Task: estimate the DFT-PBEsol result for tetragonal TaZrN$_2$ (P4/mmm, No. 123).
Answer: formation energy -1.5 eV/atom

Task: estimate the DFT (LDA) result for TiReS2Te2 (P-6m2) (remark: doubtful: it includes the strain energy of another functional's geometry).
Answer: formation energy -0.6 eV/atom

Task: estimate the DFT-PBE result for tetragonal Sc$_5$YN$_6$ (P4/mmm, No. 123) (remark: doubtful: it includes the strain energy of another functional's geometry).
Answer: formation energy -1.8 eV/atom

Task: estimate the vdW-DF result for trigonal CuNiSn$_2$ (P$\bar{3}$m1, No. 164).
Answer: formation energy 0.0 eV/atom

Task: estimate the DFT-PBEsol result for tetragonal RbSn$_2$PCl$_6$ (P4/mmm, No. 123).
Answer: formation energy -0.6 eV/atom

In experiments on SnS2 (berndtite, P-3m1), the formation enthalpy is -40 kcal/mol.
Task: estimate the DFT-PBEsol result for tetragonal SnS$_2$ (I4/m, No. 87).
Answer: formation energy -0.3 eV/atom

Q: What does MACE-MPA-0 (machine-learned potential) give for LuAlO3 (R3c)?
A: The formation energy is -3.5 eV/atom.

Q: What does WC give for Mo4S7Se (Cm) (remark: doubtful: it includes the strain energy of another functional's geometry)?
A: The formation energy is -0.9 eV/atom.

Q: What does WC give for monoclinic ZrTaSi$_4$ (C2/m, No. 12) (remark: doubtful: it includes the strain energy of another functional's geometry)?
A: The formation energy is -0.5 eV/atom.

Q: What does DFT-PBE give for orthorhombic TaWMo$_2$S$_8$ (Pmm2, No. 25) (remark: doubtful: it includes the strain energy of another functional's geometry)?
A: The formation energy is -1.0 eV/atom.

Q: What does AM05 give for orthorhombic CrTeMoO$_9$ (Amm2, No. 38) (remark: doubtful: it includes the strain energy of another functional's geometry)?
A: The formation energy is -1.2 eV/atom.

Task: estimate the DFT-PBEsol result for tetragonal ordered Hf$_{0.25}$Zr$_{0.75}$O$_2$ (P$\bar{4}$m2, No. 115) (remark: doubtful: it includes the strain energy of another functional's geometry).
Answer: formation energy -3.6 eV/atom